At the SevenNet-l3i5+D3(BJ) (machine-learned potential) level, high-temperature clinoenstatite (magnesium metasilicate) shows a formation energy of -2.88 eV per atom. Experiment gives MgSiO3 (I) a formation enthalpy of -1548.9 kJ/mol (298.15 K, HF solution calorimetry).
At the WC level, LaZn2GaAs (space group P4/nmm) shows a formation energy of -0.51 eV per atom.
At the PBE+D3(BJ) level, cubic potassium hexabromoselenate shows a formation energy of -1.14 eV per atom.
According to DFT (PBE), AsGa5P4 (space group R3m) has a formation energy of -0.40 eV per atom.
At the MACE-MPA-0 (machine-learned potential) level, BaO6PbSrTi (space group F-43m) shows a formation energy of -2.52 eV per atom.
At the r2SCAN meta-GGA level, GePt4Si3 (space group Pm) shows a formation energy of -0.63 eV per atom.
At the PBE+D3(BJ) level, InAsAl2P4 (space group P3m1) shows a formation energy of -0.18 eV per atom.
At the optB88-vdW level, AgAuS (space group Cmcm) (remark: doubtful: it relaxed to a cell whose proportions differ from the given one's by over 8%) shows a formation energy of -0.02 eV per atom.
According to PET-OMAD-S (machine-learned potential), GeNbSiTi (space group Pmm2) has a formation energy of -0.49 eV per atom.
At the PET-OMAD-S (machine-learned potential) level, AlN6Y5 (space group P31m) shows a formation energy of -1.62 eV per atom.
At the DFT (PBEsol) level, Al2As2Ga2PSb (space group Ama2) shows a formation energy of -0.30 eV per atom.
At the DFT-LDA level, Zn3P2 (space group Pn-3m) (remark: doubtful: it includes the strain energy of another functional's geometry) shows a formation energy of 0.03 eV per atom. Measurements on Zn3P2 (P42/nmc) find a formation enthalpy of -159 kJ/mol (298 K, relative to white phosphorus).
According to WC, Al3In3Lu2 (space group Pmm2) has a formation energy of -0.36 eV per atom.
According to DFT (PBE), AlCu2GaO4 (space group P-3m1) has a formation energy of -1.66 eV per atom.
According to DFT (PBEsol), YInTaNbO8 (space group P2) has a formation energy of -2.85 eV per atom.
According to PW91, LuTe (space group P63/mmc) has a formation energy of -1.11 eV per atom.
At the PET-OMat-S (machine-learned potential) level, AlBGa2N4 (space group R3m) shows a formation energy of -0.67 eV per atom.
At the MACE-MPA-0 (machine-learned potential) level, NbTiO4 (space group Pmn21) shows a formation energy of -2.89 eV per atom.
At the DFT (PBE) level, Cr2NaS4 (space group P2/m) shows a formation energy of -0.79 eV per atom.
At the DFT (PBE) level, H2NbSe6Ta (space group R3) (remark: doubtful: it includes the strain energy of another functional's geometry) shows a formation energy of -0.28 eV per atom.
According to DFT (PBEsol), manganese aluminum boride MAB phase has a formation energy of -0.51 eV per atom.
According to optB88-vdW, Bi3Ga2InN6 (space group P3m1) (remark: doubtful: it includes the strain energy of another functional's geometry) has a formation energy of 0.19 eV per atom.
According to PET-OMat-S (machine-learned potential), Cd2Cl3I3K2 (space group P-4m2) has a formation energy of -1.27 eV per atom.
At the r2SCAN meta-GGA level, YAu2Tl (space group Fm-3m) shows a formation energy of -0.62 eV per atom.